La2FeSi (space group R3m, #160) by DFT-HSE06 -> calculated Eg 0.0 eV
VC10N2H8F3 (space group I222, #23) by r2SCAN+rVV10 -> bulk modulus K 40 GPa
Ag3Bi3MnSe8 (space group R-3m, #166) by r2SCAN+rVV10 -> magnetic polarization J 0.10 T, spin polarization at EF 54 %
PdC4N2H6Br2 (space group P21/c) by r2SCAN+rVV10 shifted to the HSE06 gap -> direct absorption onset at α = 1 μm⁻¹ 3.63 eV, calculated absorption threshold measured from the band-gap energy 0.01 eV, direct absorption onset at α = 10 μm⁻¹ 3.94 eV, absorption coefficient at 589 nm from direct transitions 0.00 per μm, ideal solar conversion efficiency of a 0.5 micron thick PV cell without phonon-assisted absorption 0.6 %
BaLaCoO4 (space group Cm) by r2SCAN+U -> shortest Co–O bond length 1.96 Å, shortest La–O bond length 2.41 Å, shortest Ba–O bond length 2.56 Å
ZrSeI (space group Pmmn) by r2SCAN+rVV10 -> atomic volume 29 Å³/atom
Au2Ga3Al (space group P-4m2, #115) by DFT-r2SCAN -> heat of formation -0.3 eV/atom
LiInAlBr5 (space group C2/c, #15) by r2SCAN+rVV10 -> average partial charge on lithium by Bader partitioning 0.91 e, average partial charge on indium by Bader partitioning 0.76 e, average partial charge on aluminum by Bader partitioning 2.36 e, average partial charge on bromine by Bader partitioning -0.81 e
Y2CoMnO6 (space group P21/c) by r2SCAN+U -> Co local moment 2.54 μB, Mn local moment 2.73 μB
Ag2Ga5 (space group C2/m, #12) by DFT-r2SCAN -> atomic volume 18 Å³/atom
SrAl3AmO7 (space group Cmm2, #35) by r2SCAN shifted to the HSE06 gap -> refractive index for 589 nm light polarised parallel to the a-axis 1.73, refractive index along the b axis at 589 nm 1.70, index of refraction along c at a wavelength of 589 nm 1.71
Ir2AuZn8 (space group Cmmm, #65) by DFT-r2SCAN -> perceptual lightness L* 80, CIE 1976 a* coordinate 0.00, CIE 1976 b* coordinate 10, CIELAB chroma 10
Hf6RuSb2 (space group P-62m, #189) by DFT-r2SCAN -> shortest Hf–Ru bond length 2.64 Å, shortest Hf–Sb bond length 2.98 Å
Rb3K3FeBr8 (space group C2/m) by r2SCAN+U+rVV10 -> net magnetization 0.3 μB per atom
La2Pd3GeSi4 (space group P-4m2, #115) by DFT-r2SCAN -> ρ_calc 7.00 g/cm³
C10H10N4O3 (space group C2, #5) by r2SCAN+rVV10 -> 2p orbital population per C atom (occupied states) 2.6, centre of gravity of the occupied C 2p states with respect to the top of the valence band -5.49 eV, 1s orbital population per H atom (occupied states) 0.6, centre of gravity of the occupied H 1s states with respect to the top of the valence band -6.41 eV, 2p orbital population per O atom (occupied states) 4.7, centre of gravity of the occupied O 2p states with respect to the top of the valence band -4.85 eV